Computed values

ωB97M-V with measured sublimation enthalpies gives the reaction 1/2 [Cu(Me-amd)]2(g) + 3/2 N2O(g) → Cu(s) + CH3NC(CH3)NCO(g) + H2(g) + 3/2 N2(g) + 1/2 H2O(g) (Me-amd: N,N'-dimethylacetamidinate) (remark: this method missed its lab check) a reaction enthalpy at 298 K of -3.86 eV.
ωB97M-V with measured sublimation enthalpies gives the reaction Ir(CH2CHCHCH2)Cp(g) + 2/11 (CH3)3CNH2(g) → Ir(s) + CpH(g) + 25/22 CH2CHCHCH2(g) + 2/11 HCN(g) (remark: this method missed its lab check) a reaction enthalpy at 298 K of 0.43 eV.
ωB97M-V with measured sublimation enthalpies predicts that the reaction Pt(CH3)2(CO)2(g) + 5/2 O2(g) → Pt(s) + 2 CO2(g) + 2 CO(g) + 2 H2(g) + H2O(g) (remark: this method missed its lab check) has a reaction enthalpy at 298 K of -10.58 eV.
ωB97M-V with measured sublimation enthalpies gives W(C6H6)2(g) + 6 H2O(g) → W(s) + C6H6(g) + 6 CO(g) + 9 H2(g) (remark: this method missed its lab check) a reaction enthalpy at 298 K of 4.68 eV.
CCSD(T) with measured sublimation enthalpies predicts that the formation of solid nickel from Ni(CO)4(g) and 2 O2(g) with release of 4 CO2(g) has a reaction enthalpy at 298 K of -9.66 eV.
ωB97M(2) with measured sublimation enthalpies and rev-vdW-DF2's formation energy of the solid predicts that the reaction of gaseous Mo(CO)6 with 2 SiH3N(CH3)2(g) to give solid MoSi2, 2 CH3NCH2(g), 6 CO(g) and 4 H2(g) (remark: the same calculation in ωB97M-V missed its lab check) has a reaction enthalpy at 298 K of 4.09 eV.
ωB97M-V with measured sublimation enthalpies gives the reaction MoCp(CO)2(NO)(g) + 1/12 N2H4(g) → Mo(s) + 5/6 CpH(g) + 17/6 CO(g) + 7/12 N2(g) + 1/6 H2O(g) (remark: this method missed its lab check) a reaction enthalpy at 298 K of -1.05 eV.
ωB97M(2) with measured sublimation enthalpies predicts that the reaction 1/2 [RuCl2(CO)3]2(g) + 2/3 AlH3(N(CH3)3)(g) → Ru(s) + 2/3 AlCl3(g) + 2/3 N(CH3)3(g) + 3 CO(g) + H2(g) (remark: the same calculation in ωB97M-V missed its lab check) has a reaction enthalpy at 298 K of 0.55 eV.